* Ru on Ti's site in amorphous Ti42Si8N50, mean over sites: RPBE on r²SCAN geometries (remark: not checked against measurements; a learned potential made the glass; some hops don't start from their lowest state; some hops differ from the host atom's; the electronic state varies in some hops; other atoms move most in some hops; sites were chosen for an easy hop of the host's atom) activation energy of the vacancy hop relative to that of Ti itself (difference in barriers minus vacancy binding) 0.05 eV
* substitutional germanium on an titanium site in a-Ti₄₂C₁₇N₄₁, site average: RPBE on r²SCAN geometries (remark: not checked against measurements; a learned potential made the glass; some hops end in hardly any well; some hops differ from the host atom's; sites were chosen for an easy hop of the host's atom) activation energy of the vacancy hop relative to that of Ti itself (difference in barriers minus vacancy binding) -1.02 eV